Calculated properties

With r2SCAN meta-GGA, we obtain for Ba2H3Cl (space group P-3m1) a volume per atom of 20.6 Å^3/atom.